With r2SCAN+rVV10, we obtain for the band of the symmetric C-H stretch of CH2 bonded to two C (2 modes per cell) at the reacting site after the step O-H* + SiMe3(NC4H8) → O-SiMe2(NC4H8)* + CH4 on amorphous SiO2 slab bearing 4.1 OH per square nanometer of surface (1.5 nm² supercell) (remark: such values missed their lab check in r2SCAN+rVV10; one small patch, and a learned potential made the glass; the product may have lower forms) a harmonic frequency ω of the band's lowest-frequency mode of 3026 cm⁻¹ and a harmonic vibrational frequency of the band's highest mode of 3038 cm⁻¹.